Simulation summary

| compound | space group | theory | heat of formation [eV per atom] |
|---|---|---|---|
| Li2Rh | P6_3/mmc | r²SCAN | -0.11 |
| Ca3ThGe4 | Pmm2 | r²SCAN | -0.73 |
| TiTaB2 | I4_1md | r²SCAN | -0.89 |
| Pd2I3Br | P-1 | r²SCAN | -0.33 |
| ZrTi | Pmmn | r²SCAN | 0.10 |
| ZnSnAsP | I212121 | r²SCAN | -0.26 |
| Rb4ThSe8 | I-4 | r2SCAN+rVV10 | -1.16 |
| CuMg5O6 | C2/m | r2SCAN+U | -2.65 |
| Y5Co2Bi | I4/mcm | PBEsol | -0.37 |
| LiNbGa2 | P4/mmm | PBEsol | -0.33 |
| ScSnSe3 | R-3 | r2SCAN+rVV10 | -1.09 |
| AgBSe2 | I-42d | r²SCAN | -0.13 |
| CsGaTe2 | C2/c | r2SCAN+rVV10 | -0.90 |
| AlVO4 | Cmcm | r²SCAN | -2.85 |
| HgTe2 | P3_221 | r2SCAN+rVV10 | -0.07 |
| CaAl2As2 | R-3m | HSE06+D3 | -0.78 |